First-principles data

With r2SCAN+rVV10, we obtain for one adsorbed Ir atom at an A-type step (square microfacet) of Ir(111) with an alternating Ir–Ge step edge (remark: the adatom is metastable, as it's lower once it enters or rearranges the surface; the added element's arrangement is assumed) an adsorption energy difference between the foot of the step and the terrace (step minus terrace, negative if the step is favored) of -1.527 eV.